Calculated properties

PBEsol gives polar o-HfO2 co-doped on the cation sublattice with Ca (3.12%) and Mo (3.12%) (fully relaxed (zero stress), one Hf30CaMoO64 SQS realization, single ferroelectric domain, Voigt axes 1 ∥ long lattice vector and 3 ∥ P counted from fluorite) (remark: not checked against measurements) a C11 of 355 GPa, a C22 of 380 GPa, a C33 of 370 GPa, a C23 of 125 GPa, a C13 of 107 GPa and a C12 of 137 GPa.
LDA gives Ca-Sn co-doped wurtzite AlN with 25% Ca and 25% Sn on the cation sites (cell and ions relaxed to zero stress, one Al24Ca12Sn12N48 SQS cell, single ferroelectric domain) (remark: not checked against measurements; the gap is narrow, which makes responses unsure) a C11 of 232 GPa, a C12 of 113 GPa, a C13 of 104 GPa, a C33 of 213 GPa and a C44 of 65 GPa.